Calculated properties

amorphous InGaZnO4, Zn atom (bonded to 5 O; 2.40 Å from the defect) at interstitial H (charge -1; as a hydroxyl; nearest metals Zn at 2.4 Å, Zn at 2.5 Å, Ga at 2.5 Å, Ga at 2.5 Å and In at 2.8 Å) | r²SCAN (remark: such values missed their lab check; a learned potential made the glass; metals trap two of the electrons, and in HSE06 such forms are almost never as stable as charge +1) | ⁶⁷Zn quadrupolar coupling constant C_Q: 15.7 MHz | quadrupole asymmetry parameter η: 0.58